First-principles data

Task: estimate the r2SCAN+D3(BJ) result for Mg5S3Se2 (I-4m2) (remark: doubtful).
Answer: hole mass (harmonic mean over directions) 1.202 m_e

Q: What does PBEsol give for MgSbS2I (C2/m)?
A: The hole mass (harmonic mean over directions) is 0.591 m_e, the shear modulus (Hill average) is 24.91 GPa, the Young's modulus (Hill average) is 61.80 GPa, the highest zone-centre vibration of the computed cell is 319.3 cm⁻¹, the Poisson's ratio (Hill average) is 0.240 and the longitudinal speed of sound in a polycrystal is 3.983 km/s.

Task: estimate the PBEsol result for BiSbO4 (I41/a, #88).
Answer: hole mass (harmonic mean over directions) 1.477 m_e and highest zone-centre vibration of the computed cell 679.2 cm⁻¹

Task: estimate the PBEsol result for RbZnInBr6 (P312, #149).
Answer: hole mass (harmonic mean over directions) 1.400 m_e, shear modulus (Hill average) 6.16 GPa, Young's modulus (Hill average) 16.28 GPa, elastic constant C11 32.57 GPa and elastic constant C12 15.09 GPa

Task: estimate the r²SCAN result for ScZnAsO (P4/nmm, #129).
Answer: hole mass (harmonic mean over directions) 0.364 m_e

Task: estimate the mBJ result for CdHgZnTe3 (P3m1, #156).
Answer: hole mass (harmonic mean over directions) 0.222 m_e

Q: What does rev-vdW-DF2 give for K4SiGeAs4 (I222)?
A: The hole mass (harmonic mean over directions) is 0.874 m_e, the shear modulus (Hill average) is 10.09 GPa, the Young's modulus (Hill average) is 26.35 GPa, the highest zone-centre vibration of the computed cell is 359.6 cm⁻¹, the energy of mixing from K2SiAs2 and K2GeAs2 in the Ibam structure is 0.771 meV/atom and the Poisson's ratio (Hill average) is 0.306.

Task: estimate the PBEsol result for YCuS2 (P3m1, #156).
Answer: hole mass (harmonic mean over directions) 0.409 m_e, shear modulus (Hill average) 37.45 GPa, Young's modulus (Hill average) 97.85 GPa, elastic constant C11 149.1 GPa and elastic constant C12 50.16 GPa

Q: What does PBEsol give for KRbCaZn2Se4 (Cm, #8) (remark: doubtful)?
A: The hole mass (harmonic mean over directions) is 0.723 m_e.

Task: estimate the r²SCAN result for K2BaMoWO8 (R3m, #160) (remark: doubtful).
Answer: hole mass (harmonic mean over directions) 4.176 m_e

Q: What does r²SCAN give for Ag4TiS4 (I-42m, #121)?
A: The hole mass (harmonic mean over directions) is 0.956 m_e.

Q: What does LDA give for RbAu3Te2 (P-3m1, #164) (remark: doubtful: it relaxed to a cell whose proportions differ from the given one's by over 8%)?
A: The hole mass (harmonic mean over directions) is 0.271 m_e, the shear modulus (Hill average) is 9.28 GPa, the Young's modulus (Hill average) is 23.99 GPa, the elastic constant C11 is 43.68 GPa and the elastic constant C12 is 17.25 GPa.

Task: estimate the r²SCAN result for Al4PN3 (Pm-3m, #221).
Answer: hole mass (harmonic mean over directions) 0.437 m_e and highest zone-centre vibration of the computed cell 713.4 cm⁻¹

Q: What does r²SCAN give for B7NSb6 (R3)?
A: The hole mass (harmonic mean over directions) is 0.850 m_e.

Q: What does r²SCAN give for KGeH3 (R3m, #160)?
A: The hole mass (harmonic mean over directions) is 0.517 m_e.

Q: What does r²SCAN give for BSi2P (I-42d, #122)?
A: The hole mass (harmonic mean over directions) is 0.285 m_e, the shear modulus (Hill average) is 106.7 GPa, the Young's modulus (Hill average) is 249.7 GPa, the elastic constant C11 is 236.6 GPa and the elastic constant C12 is 71.78 GPa.